Simulation summary

[GFN1-xTB (tight binding)] cubic Pd7Zn (Fm-3m): lowest zone-center optical phonon frequency (negative if imaginary) = 56.53 cm^-1
[r2SCAN] γ-TaNO, -4.5% axial strain along [001] at fixed cross-section: lowest zone-center optical phonon frequency (negative if imaginary) = 41.26 cm^-1, one-third of the trace of the high-frequency dielectric tensor = 6.763, zero-frequency electronic refractive index (directional average) = 2.601